Simulation summary

formula & space group & case & method & result \\
\hline
Pb$_3$MgS$_3$Se & R3m, No. 160 & +1.5% equibiaxial strain in (0001) & revPBE0 & E$_{onset}$ (α = 10 μm⁻¹) 2.973 eV; optical reflectivity at a wavelength of 589 nm 31.28 %; real refractive index (589 nm) 3.537; imaginary refractive index (589 nm) 0.064; real refractive index (193 nm) 1.162; imaginary refractive index (193 nm) 2.048 \\
HfWS3Se & R3m & on the lattice of TiWS3Se & r²SCAN+D3(BJ) & average nearest-neighbor distance ⟨d$_{NN}$⟩ 2.470 Å; mean distance d$_{avg}$ of the 6 nearest atoms from the Hf site 2.488 Å \\
silver zinc indium selenide AgZn$_2$InSe$_4$ & Pm, No. 6 & - & vdW-DF-C09 & mean atomic volume 25.6 Å3/atom \\
molybdenum silicide Mo$_2$Si & P-31m, No. 162 & -0.75% equibiaxial strain in (0001) & r2SCAN meta-GGA & mean atomic volume 17.5 Å3/atom \\
rubidium cadmium arsenide Rb$_4$CdAs$_2$ & R-3m, No. 166 & - & r2SCAN meta-GGA & direction-averaged hole mass m$_h$ (harmonic mean) 2.127 m_0; isotropic shear modulus μ (Hill approximation) 6.46 GPa; Hill-averaged Young's modulus 16.84 GPa; single-crystal elastic constant C11 24.71 GPa; single-crystal elastic constant C12 9.17 GPa \\
cobalt platinum nickel silicide CoPt$_4$Ni$_3$Si$_4$ & Pm, No. 6 & - & TPSS & density of states within about 0.4 eV of the Fermi energy 0.305 states/eV per atom \\
Mg5HgO6 & C2/m & - & r2SCAN meta-GGA & m$_e$* 0.34 m_0 \\
SnVS$_2$Se$_2$ & P-3m1, No. 164 & - & r²SCAN+rVV10 & density of states within about 0.2 eV of the Fermi energy 0.279 states/eV per atom; spin polarization P close to the Fermi level 85.11 %; max. atomic spin moment m$_s$ 1.384 μ_B \\
rubidium iron selenide Rb$_2$FeSe$_2$ & Ibam, No. 72 & - & GGA-PBEsol & mean atomic volume 30.7 Å3/atom \\
tungsten telluride W$_5$Te$_8$ & C2/m, No. 12 & under uniaxial strain of -0.75% in the [001] direction & GGA-PBEsol & density of states within about 0.4 eV of the Fermi energy 0.552 states/eV per atom; ΔE vs. the undeformed cell 0.513 meV per atom; uniaxial tensile stress (negative in compression) -0.979 GPa \\
AgCuBi & I4/mmm & +1.2% uniaxial strain along [100] & GGA-PBEsol & density of states within about 0.2 eV of the Fermi energy 0.434 states/eV per atom; ΔE vs. the undeformed cell 0.536 meV per atom; uniaxial tensile stress (negative in compression) 0.794 GPa \\
Hf$_4$Fe$_3$Pt intermetallic & Pmmm, No. 47 & - & r2SCAN meta-GGA & density of states within about 0.2 eV of the Fermi energy 0.491 states/eV per atom; spin polarization P close to the Fermi level 40.33 %; max. atomic spin moment m$_s$ 1.340 μ_B \\